First-principles data

## hexagonal TiNbMo₂N₄ (P6̄m2)
PBEsol results
volume: 9.9 Å³/atom